Calculated properties

We ran EAM (force field) on the Ti-Pt-Pd-Au compound TiPtPdAu (I-4m2, tetragonal) and found that its compression modulus is 172 GPa.
When the Co-Ag-Al compound Co3Ag2Al (C2/m, monoclinic) is calculated with SevenNet-0 (machine-learned potential), the compression modulus is 144 GPa.
We ran LDA on Ca3PBr3 (Pm-3m) and found that its compression modulus is 45 GPa.
When Cd2Mg3HgZn2S8 (C2, monoclinic) is calculated with PET-OMAD-S (machine-learned potential), the compression modulus is 62 GPa.